Calculations on subsurface interstitial S under the Al/Ru-terminated RuAl(110) surface (1.3 S atoms/nm², most stable site up to 2.15 Å deep) with rev-vdW-DF2 (remark: metastable, as a structure with a displaced host atom lies over 1 eV lower) yield a height of S relative to the top atomic plane of the clean surface of -2.13 Å, a nearest S–Al separation of 2.09 Å, a nearest S–Ru separation of 2.22 Å and a Bader effective charge of S of -1.17 e.

Calculations on subsurface S interstitial at the Si-terminated IrSi(011) surface (a, b, c labelled so that b < a < c, 1.3 S atoms per square nanometre, most stable site no deeper than 2.15 Å) with rev-vdW-DF2 (remark: metastable, as a structure with a displaced host atom lies over 1 eV lower) yield a height of S relative to the top atomic plane of the clean surface of -2.31 Å, a nearest S–Si separation of 2.09 Å, a nearest S–Ir separation of 2.22 Å and a Bader effective charge of S of -0.66 e.